Simulation summary

formula & space group & case & theory & result \\
\hline
cubic Rb2HgF6 & Fm-3m & - & r2SCAN meta-GGA & a 8.632 Å; theoretical density 5.015 g/cc; mean distance to the closest neighbouring atom 2.292 Å \\
orthorhombic ScTiPt2 & Pmma & - & DFT (PBEsol) & a 6.806 Å; lattice parameter b 2.852 Å; c-axis length 6.666 Å; theoretical density 12.40 g/cc; mean distance to the closest neighbouring atom 2.723 Å \\
Al4N3P & P3m1 & at 3 GPa & r2SCAN meta-GGA & a 3.251 Å; c-axis length 10.70 Å; theoretical density 3.066 g/cc; mean distance to the closest neighbouring atom 1.934 Å \\
rhombohedral NiB4 & R-3m & -2% equibiaxial strain in (0001) & r2SCAN meta-GGA & a 2.845 Å; c-axis length 15.15 Å; theoretical density 4.779 g/cc; mean distance to the closest neighbouring atom 1.752 Å; minimum first-shell distance around B 1.670 Å; d_max from B to its first coordination shell 2.108 Å \\
IrAgTe4 & P2/m & at 1 GPa & r2SCAN meta-GGA & a 5.269 Å; lattice parameter b 4.069 Å; c-axis length 7.455 Å; theoretical density 8.424 g/cc; mean distance to the closest neighbouring atom 2.675 Å; avg. NN distance at the Ir site (6 neighbors) 2.668 Å \\
Ti4RuPd & P4/mmm & -1% biaxial strain in the (001) plane & r2SCAN meta-GGA & a 3.048 Å; c-axis length 9.916 Å; theoretical density 7.192 g/cc; mean distance to the closest neighbouring atom 2.682 Å; minimum first-shell distance around Ru 2.641 Å; d_max from Ru to its first coordination shell 2.641 Å \\
Ac2SeSBr2 & P-4m2 & +1% biaxial strain in the (001) plane & r2SCAN meta-GGA & a 5.249 Å; c-axis length 7.367 Å; theoretical density 5.930 g/cc; mean distance to the closest neighbouring atom 3.157 Å; minimum first-shell distance around Br 3.393 Å; d_max from Br to its first coordination shell 3.711 Å \\
K2ZnSe2 & Immm & - & HSE06 hybrid DFT & a 3.830 Å; lattice parameter b 7.764 Å; c-axis length 9.683 Å; theoretical density 3.478 g/cc; mean distance to the closest neighbouring atom 2.903 Å; mean bond length at the Zn site for 4-fold coordination 2.579 Å \\